{"compound": "bare CoSi2(111), ending in a Si-Co-Si trilayer versus amorphous HfO2 with 6.7 OH per nm²", "system": "initial uptake of tetrakis(dimethylamido)hafnium with no inhibitor, precursor partial pressure 10 Pa", "method": "transition-state theory on optB88-vdW//r2SCAN+rVV10 (no better than guessing on published processes)", "remark": "r2SCAN+rVV10 missed its lab check on sticking probabilities; first steps on ideal surfaces, not a film's selectivity; one patch of a glass that a learned potential made; this approach missed its lab check on selectivity; uptake on CoSi2(111) may be too high", "decades of uptake selectivity, CoSi2(111) over HfO2, at 150 °C": 0.0, "decades of uptake selectivity, CoSi2(111) over HfO2, at 250 °C": 0.0, "decades of uptake selectivity, CoSi2(111) over HfO2, at 350 °C": 0.0}